First-principles data

Crystal	Space group	Case	Functional	Electron band mass [m_e]
NaClF	I4/mmm, No. 139	-	WC	0.93
Cd2Al2S2Se3	P-3m1, No. 164	in the Mg2Al2S2Se3 lattice	HSE06+D3(BJ)	0.29